{"compound": "Na2MgB4N4H20", "space_group": "I4_1/a, #88", "method": "r2SCAN", "shear modulus μ [GPa]": 6.6, "E-modulus [GPa]": 17.5, "negative ratio of transverse to axial strain": 0.33, "crystallographic density Dx [g/cm^3]": 1.17, "bulk modulus [GPa]": 16.9, "universal anisotropy index A^U": 0.59}
{"compound": "Ba4CaSb3O12", "space_group": "Im-3m", "method": "r2SCAN", "shear modulus μ [GPa]": 82.2, "E-modulus [GPa]": 204, "negative ratio of transverse to axial strain": 0.24, "crystallographic density Dx [g/cm^3]": 6.43, "bulk modulus [GPa]": 132, "universal anisotropy index A^U": 0.02}
{"compound": "quadruple perovskite SrCu3Fe4O12", "method": "r2SCAN+U", "shear modulus μ [GPa]": 96.9, "E-modulus [GPa]": 250, "negative ratio of transverse to axial strain": 0.29, "crystallographic density Dx [g/cm^3]": 5.71, "bulk modulus [GPa]": 198, "universal anisotropy index A^U": 0.02}
{"compound": "Sr6NiRh", "space_group": "C2/m", "method": "r2SCAN+rVV10", "shear modulus μ [GPa]": 11.2, "E-modulus [GPa]": 27.7, "negative ratio of transverse to axial strain": 0.23, "crystallographic density Dx [g/cm^3]": 3.51, "bulk modulus [GPa]": 17.0, "universal anisotropy index A^U": 0.25}
{"compound": "Mg4IrCu intermetallic", "space_group": "I422, #97", "method": "r2SCAN", "shear modulus μ [GPa]": 39.8, "E-modulus [GPa]": 101, "negative ratio of transverse to axial strain": 0.27, "crystallographic density Dx [g/cm^3]": 5.44, "bulk modulus [GPa]": 73.1, "universal anisotropy index A^U": 0.73}
{"compound": "Ca4TiSn3Si4O20", "space_group": "P-1, #2", "method": "r2SCAN", "shear modulus μ [GPa]": 61.6, "E-modulus [GPa]": 159, "negative ratio of transverse to axial strain": 0.29, "crystallographic density Dx [g/cm^3]": 4.29, "bulk modulus [GPa]": 119, "universal anisotropy index A^U": 1.9}
{"compound": "G-phase Sc6Co16Si7", "method": "r2SCAN", "shear modulus μ [GPa]": 96.0, "E-modulus [GPa]": 240, "negative ratio of transverse to axial strain": 0.25, "crystallographic density Dx [g/cm^3]": 6.38, "bulk modulus [GPa]": 161, "universal anisotropy index A^U": 0.06}
{"compound": "IrSb3S6", "space_group": "P2_1/m, #11", "method": "r2SCAN+rVV10", "shear modulus μ [GPa]": 21.5, "E-modulus [GPa]": 54.0, "negative ratio of transverse to axial strain": 0.26, "crystallographic density Dx [g/cm^3]": 5.51, "bulk modulus [GPa]": 32.9, "universal anisotropy index A^U": 1.7}
{"compound": "Sr2Ni2GeN", "space_group": "Immm, #71", "method": "r2SCAN", "shear modulus μ [GPa]": 39.0, "E-modulus [GPa]": 100, "negative ratio of transverse to axial strain": 0.29, "crystallographic density Dx [g/cm^3]": 5.48, "bulk modulus [GPa]": 73.3, "universal anisotropy index A^U": 1.3}
{"compound": "Ru4Ga3Al", "space_group": "Pmmm", "method": "r2SCAN", "shear modulus μ [GPa]": 108, "E-modulus [GPa]": 280, "negative ratio of transverse to axial strain": 0.29, "crystallographic density Dx [g/cm^3]": 9.91, "bulk modulus [GPa]": 226, "universal anisotropy index A^U": 0.25}
{"compound": "TaMo7", "space_group": "P4/mmm", "method": "r2SCAN", "shear modulus μ [GPa]": 121, "E-modulus [GPa]": 316, "negative ratio of transverse to axial strain": 0.30, "crystallographic density Dx [g/cm^3]": 11.1, "bulk modulus [GPa]": 265, "universal anisotropy index A^U": 0.26}
{"compound": "BaPt3 intermetallic", "space_group": "R-3m, #166", "method": "r2SCAN", "shear modulus μ [GPa]": 34.2, "E-modulus [GPa]": 90.7, "negative ratio of transverse to axial strain": 0.33, "crystallographic density Dx [g/cm^3]": 12.2, "bulk modulus [GPa]": 79.8, "universal anisotropy index A^U": 25}